Computed values

| crystal | space group | case | method | remark | result |
|---|---|---|---|---|---|
| fully strained Al0.25Ga0.75N on (0001) GaN | - | Al atom (bonded to 4 N at 1.89 to 1.90 Å; 6.1 Å into the Al0.25Ga0.75N from the interface at the N face (000-1) of GaN) in a stack | HSE06 ΔSCF | atoms' shifts narrowly missed their lab check; one small model of the interface; the alloy is an ordered stand-in; the frozen core made Al's shifts 12% off in test molecules | Al 2p XPS peak shift toward higher binding energy from the average position inside the Al0.25Ga0.75N -0.01 eV |
| alpha-Al2O3 | R-3c | F on O's site next to N on O's site, charge 0, atom: Al with 4 O at 1.80 to 2.00 Å, 1 N at 1.88 Å and 1 F at 2.26 Å, 1.9 Å from the defect | PBEsol ΔSCF on r2SCAN geometries | such values missed their lab check, which had only other elements | Al 2p core-level shift relative to the perfect crystal -0.39 eV |
| a-Al2O3/1L-WSe2 heterostructure | - | Al atom (bonded to 4 O at 1.69 to 1.78 Å; 6.1 Å into the amorphous Al2O3 from the interface) in a stack | PBEsol ΔSCF on HSE06+D3(BJ) geometries | atoms' shifts narrowly missed their lab check; one small model of the interface; the frozen core made Al's shifts 12% off in test molecules | ΔEB(Al 2p) referenced to the average line position inside the a-Al2O3 layer -0.17 eV; Al 2p BE shift due to initial-state effects, relative to the average BE inside the a-Al2O3 layer -0.29 eV; final-state contribution to the Al 2p core-level shift relative to the mean line inside the amorphous Al2O3 0.12 eV |
| all-amorphous ZrO2-on-Al2O3 stack | - | Al atom (bonded to 5 O at 1.76 to 1.90 Å; 4.4 Å from the defect's centre; 0.3 Å into the amorphous Al2O3 from the interface) at interstitial H (charge +1; 1.6 Å into the amorphous Al2O3 from the interface) in a stack | HSE06 ΔSCF | atoms' shifts narrowly missed their lab check; one small model of the interface; the frozen core made Al's shifts 12% off in test molecules | Al 2p CLS vs. the same atom with the defect absent 0.26 eV |
| amorphous Al2O3 on (-201) β-Ga2O3 | - | Al atom (bonded to 6 O at 1.83 to 2.06 Å; 2.2 Å into the amorphous Al2O3 from the interface) in a stack | HSE06 ΔSCF | atoms' shifts narrowly missed their lab check; one small model of the interface; the glass has partly ordered; the frozen core made Al's shifts 12% off in test molecules | ΔEB(Al 2p) referenced to the average line position inside the a-Al2O3 layer -0.25 eV |
| rhombohedral perovskite AlLaO3 | - | point defect H_i, charge -1, atom: Al with 6 O at 1.90 to 1.91 Å, 4.7 Å from the defect | r2SCAN ΔSCF | such values missed their lab check, which had only other elements | Al 2p core-level shift relative to the perfect crystal -0.07 eV; initial-state Al 2p binding-energy shift with respect to the pristine crystal -0.06 eV; final-state term of the Al 2p CLS (referenced to the defect-free bulk) -0.01 eV |
| α-quartz SiO2 | - | v_O-Al_Si pair, charge +1, atom: Al with 3 O at 1.65 to 1.68 Å, part of the defect | HSE06 ΔSCF on r2SCAN geometries | such values missed their lab check, which had only other elements; an unsure alignment | Al 2p core-level shift with respect to Al_Si in the -1 charge state 3.19 eV |
| 2H-AlN | - | point defect Mo_Al, charge +3, atom: Al with 4 N at 1.86 to 2.02 Å, 3.2 Å from the defect | PBEsol ΔSCF on r2SCAN geometries | such values missed their lab check, which had only other elements | Al 2p core-level shift relative to the perfect crystal 1.62 eV |
| a-Al2O3 between two TiN(001) contacts | - | Al atom (bonded to 4 O at 1.74 to 1.78 Å; 4.9 Å into the amorphous Al2O3 from the electrode's outer plane) in a stack | LAK ΔSCF on r2SCAN geometries | atoms' shifts narrowly missed their lab check; one small model of the interface; the stack has a lower, rebuilt form; the shift's zero is unsure by a few tenths of an eV; the frozen core made Al's shifts 12% off in test molecules | Al 2p BE shift (reference: mean peak position in amorphous Al2O3, 3–5.5 Å from the metal) -0.44 eV |
| all-amorphous HfO2-on-Al2O3 stack | - | Al atom (bonded to 3 O at 1.83 to 1.87 Å and 1 Hf at 3.09 Å; 1.5 Å from the defect's centre; 1.1 Å into the amorphous Al2O3 from the interface) at an O vacancy (charge -2; 0.5 Å into the amorphous Al2O3 from the interface) in a stack | r2SCAN ΔSCF on HSE06 geometries | atoms' shifts narrowly missed their lab check; one small model of the interface; the frozen core made Al's shifts 12% off in test molecules | Al 2p chemical shift from the average binding energy in the bulk-like region of the amorphous Al2O3 in the absence of the defect -1.64 eV |
| monoclinic ZrO2 | P21/c | Al on Zr's site next to interstitial H, charge -2, atom: Al with 5 O at 1.86 to 2.04 Å, part of the defect | r2SCAN ΔSCF | such values missed their lab check, which had only other elements | Al 2p core-level shift with respect to Al_Zr in the -1 charge state -0.49 eV; initial-state contribution to the Al 2p core-level shift relative to substitutional Al on the Zr site in charge state -1 -0.49 eV; final-state screening term in ΔEB(Al 2p) relative to Al_Zr(q = -1) 0.00 eV |
| W/a-Al2O3/W junction with (110)-oriented electrodes | - | Al atom (bonded to 3 O at 1.87 to 1.97 Å and 3 W at 2.62 to 3.05 Å; 2.2 Å into the amorphous Al2O3 from the electrode's outer plane) in a stack | r2SCAN ΔSCF | atoms' shifts narrowly missed their lab check; one small model of the interface; the stack has a lower, rebuilt form; the shift's zero is unsure by a few tenths of an eV; the frozen core made Al's shifts 12% off in test molecules | Al 2p BE shift (reference: mean peak position in amorphous Al2O3, 3–5.5 Å from the metal) -1.33 eV |
| ZnGaInO4 | P2/m | v_Zn-Al_Ga pair, Ga and Zn ordered in rows, charge -2, atom: Al with 5 O at 1.76 to 2.10 Å, part of the defect | HSE06 ΔSCF on r2SCAN geometries | such values missed their lab check, which had only other elements | Al 2p core-level shift with respect to Al_Ga in the 0 charge state -0.84 eV |
| all-amorphous Al2O3-on-InGaZnO4 stack | - | Al atom (bonded to 5 O at 1.74 to 1.98 Å; 2.2 Å from the defect's centre; 2.9 Å into the amorphous Al2O3 from the interface) at an O vacancy (charge +2; 5.1 Å into the amorphous Al2O3 from the interface) in a stack | PBEsol ΔSCF on HSE06 geometries | atoms' shifts narrowly missed their lab check; one small model of the interface; includes a wider rearrangement of the stack; the frozen core made Al's shifts 12% off in test molecules | Al 2p chemical shift from the average binding energy in the bulk-like region of the amorphous Al2O3 in the absence of the defect 1.02 eV; Al 2p core-level shift in the initial-state approximation, relative to the average for atoms inside the amorphous Al2O3 in the absence of the defect 1.04 eV; core-hole screening part of the aluminum 2p XPS peak shift from the mean position inside the defect-free amorphous Al2O3 layer -0.02 eV |
| sinoite (Si2N2O) | - | v_O-Al_Si pair, charge +1, atom: Al with 3 N at 1.75 to 1.76 Å, part of the defect | HSE06 ΔSCF on r2SCAN geometries | such values missed their lab check, which had only other elements | Al 2p core-level shift with respect to Al_Si in the -1 charge state 2.18 eV |
| Al2O3-covered Al0.25Ga0.75N(0001) | - | Al atom (bonded to 5 O at 1.83 to 1.91 Å; 4.2 Å into the amorphous Al2O3 from the interface at the Ga face (0001) of Al0.25Ga0.75N) in a stack | HSE06 ΔSCF | atoms' shifts narrowly missed their lab check; one small model of the interface; the glass has partly ordered; the frozen core made Al's shifts 12% off in test molecules; includes this model's interface dipole | Al 2p XPS peak shift toward higher binding energy from the average position inside the Al0.25Ga0.75N 1.01 eV |
| all-amorphous Al2O3-on-SiO2 stack | - | Al atom (bonded to 4 O at 1.68 to 1.89 Å; 1.9 Å from the defect's centre; 0.9 Å into the amorphous Al2O3 from the interface) at an O vacancy (charge +2; 1.2 Å into the amorphous Al2O3 from the interface) in a stack | PBEsol ΔSCF on HSE06 geometries | atoms' shifts narrowly missed their lab check; one small model of the interface; includes a wider rearrangement of the stack; the frozen core made Al's shifts 12% off in test molecules | Al 2p CLS vs. the same atom with the defect absent 1.87 eV; contribution of initial-state effects to the aluminum 2p XPS shift compared with the same atom without the defect 1.91 eV; contribution of final-state screening to the aluminum 2p XPS shift compared with the same atom without the defect -0.04 eV |
| zinc-blende AlAs | F-43m | v_As-v_Al pair, charge -2, atom: Al with 3 As at 2.48 to 2.50 Å, 2.2 Å from the defect | HSE06 ΔSCF on r2SCAN geometries | such values missed their lab check, which had only other elements | Al 2p core-level shift relative to the perfect crystal -0.28 eV |
| all-amorphous Al2O3-on-InGaZn4O7 stack | - | Al atom (bonded to 6 O at 1.77 to 2.09 Å; 5.2 Å into the amorphous Al2O3 from the interface) in a stack | HSE06 ΔSCF | atoms' shifts narrowly missed their lab check; one small model of the interface; the frozen core made Al's shifts 12% off in test molecules | ΔEB(Al 2p) referenced to the average line position inside the a-Al2O3 layer -0.18 eV |
| amorphous Al2O3 on amorphous In3GaZn2O8 | - | Al atom (bonded to 4 O at 1.74 to 1.85 Å; 2.4 Å from the defect's centre; 5.0 Å into the amorphous Al2O3 from the interface) at an O vacancy with added N (charge 0; spin moment 1 μB; 5.3 Å into the amorphous Al2O3 from the interface) in a stack | HSE06 ΔSCF | atoms' shifts narrowly missed their lab check; one small model of the interface; the mean of any spin-split line; the frozen core made Al's shifts 12% off in test molecules | Al 2p chemical shift from the average binding energy in the bulk-like region of the amorphous Al2O3 in the absence of the defect -0.12 eV |
| non-crystalline Al2O3 on (11-20)-oriented ZnO | - | Al atom (bonded to 5 O at 1.81 to 1.94 Å; 5.3 Å into the amorphous Al2O3 from the interface) in a stack | r2SCAN ΔSCF on HSE06 geometries | atoms' shifts narrowly missed their lab check; one small model of the interface; the frozen core made Al's shifts 12% off in test molecules | ΔEB(Al 2p) referenced to the average line position inside the a-Al2O3 layer 0.02 eV |
| Al2O3 on the Ga-terminated GaAs(001) surface | - | Al atom (bonded to 5 O at 1.82 to 1.93 Å; 6.4 Å into the amorphous Al2O3 from the interface) in a stack | HSE06 ΔSCF | atoms' shifts narrowly missed their lab check; one small model of the interface; the frozen core made Al's shifts 12% off in test molecules | ΔEB(Al 2p) referenced to the average line position inside the a-Al2O3 layer 0.92 eV |
| a-Al2O3/1L-MoS2 heterostructure | - | Al atom (bonded to 1 F at 1.66 Å and 3 O at 1.74 to 1.81 Å; bonded to the added F; 1.9 Å into the amorphous Al2O3 from the interface) at an O dangling bond (backed by one Al) with F in place of the O (charge 0; 0.8 Å into the amorphous Al2O3 from the interface) in a stack | PBEsol ΔSCF on HSE06+D3(BJ) geometries | atoms' shifts narrowly missed their lab check; one small model of the interface; the frozen core made Al's shifts 12% off in test molecules | Al 2p chemical shift from the average binding energy in the bulk-like region of the amorphous Al2O3 in the absence of the defect 0.82 eV; Al 2p core-level shift in the initial-state approximation, relative to the average for atoms inside the amorphous Al2O3 in the absence of the defect 0.70 eV; core-hole screening part of the aluminum 2p XPS peak shift from the mean position inside the defect-free amorphous Al2O3 layer 0.12 eV |
| monoclinic HfO2(001) film with Ti3AlC(001) top and bottom electrodes | - | Al atom (bonded to 1 O at 1.88 Å, 1 N at 2.00 Å and 3 Ti at 2.81 to 2.98 Å; bonded to the added N; in the electrode's outer plane) at interstitial N (0.4 Å outside the electrode's outer plane) in a stack | PBEsol ΔSCF on r2SCAN geometries | atoms' shifts narrowly missed their lab check; one small model of the interface; the stack's own moments are left out; the frozen core made Al's shifts 12% off in test molecules | Al 2p XPS peak shift on the binding-energy scale, measured from the mean position inside the defect-free electrode 1.12 eV; ΔE_init(Al 2p) relative to the mean binding energy inside the electrode of the defect-free cell 0.93 eV; final-state shift ΔE_final(Al 2p) from the defect-free electrode-interior average 0.19 eV |